Simulation summary

Co/Si-terminated CoSi2(110) with adsorbed CHCC / optB88-vdW//rev-vdW-DF2 (remark: the same calculation in rev-vdW-DF2 missed its lab check) / formation energy (against CH4(g) and H2(g)) 4.38 eV
substitutional F_O defect at the (010) 180° domain wall of Pca2_1 HfO2, tetragonal motif maintained across the boundary, polar layers not offset, defect with charge +1 at (0.25, 0.75, 0.25) in the paraelectric parent cell, O site in 3-fold coordination, 53 Å² of boundary per defect, boundary motion via O ions shifting inside their own cation tetrahedra / HSE06 on r2SCAN+rVV10 geometries (remark: not checked against measurements; uncorrected for its images' field, which can attract the wall) / barrier for the wall to step through the defect (easier direction) 0.298 eV / barrier for the wall to step through the defect (harder direction) 0.299 eV / highest overall climb for the wall to pass the defect (easier direction) 0.304 eV / highest overall climb for the wall to pass the defect (harder direction) 0.304 eV
zircon-type HfSiO4, Mo substitutional on Si / DD-RSH-CAM / distance from the Mo atom to its nearest neighbour, O (charge +2) 1.72 Å / displacement of the Mo atom from the lattice site (charge +2) 0.00 Å / distance from the Mo atom to its nearest neighbour, O (charge +1) 1.77 Å / displacement of the Mo atom from the lattice site (charge +1) 0.00 Å / distance from the Mo atom to its nearest neighbour, O (charge 0) 1.84 Å / displacement of the Mo atom from the lattice site (charge 0) 0.00 Å
bare (110)-oriented molybdenum surface, ordered monolayer of the phosphonic acid C8H19O3P (R-PO(OH)2 → RPO3* + H2, R = octyl), packing density 3.58 molecules/nm², 1 per supercell / BEEF-vdW on rev-vdW-DF2 geometries (remark: not checked against measurements) / reaction energy per molecule (from the uncoated surface and the gas, negative if favourable) -3.47 eV / work function of the uncoated surface 4.79 eV
α-cristobalite SiO2(101) with 4.9 single silanols per nm², reaction O-SiHCl2* + NH3 → O-SiHCl(NH2)* + HCl (co-reactant's ligand exchange; following O-H* + SiHCl3 → O-SiHCl2* + HCl; the grafted Si is bonded to one O of the surface), 1.63 nm² cell / RPBE//r2SCAN+rVV10 (remark: not checked against measurements) / adsorption energy before reaction (negative if bound) -0.11 eV / reaction energy (from the separated reactants to the separated products) 0.27 eV / reaction energy (from the separated reactants to the separated products, at the best site found) 0.17 eV / reaction energy (from the separated reactants to the adsorbed products, before desorption) 0.15 eV / desorption energy of the gaseous product 0.12 eV
Al(N(CH3)2) adsorbed on Al-terminated Al3Ti(110) / RPBE//rev-vdW-DF2 (remark: the same calculation in rev-vdW-DF2 missed its lab check) / formation energy (against Al(s), CH4(g), NH3(g) and H2(g)) 2.01 eV
rutile TiO2 with 1 Al for Ti and 1 interstitial H in 8 formula units, lowest arrangement found, (001) film at 0% biaxial strain, space group P1, the ideal rutile cell's axes a ≤ b / PBEsol (remark: not checked against measurements) / lattice constant a 4.526 Å / lattice constant b 4.648 Å / lattice constant c 2.935 Å / volume per formula unit 30.87 Å³ / largest deviation of a cell angle from 90° 0.8 degrees
gaseous PbOCl2⁺, doublet, cation of: dichlorooxolead / ωB97X-D3(BJ) / Pb-O distance 2.021 Å / Pb-Cl distance (center to ligand) 2.292 Å / Cl-Pb-Cl angle 124 degrees / Cl-Pb-O angle 118 degrees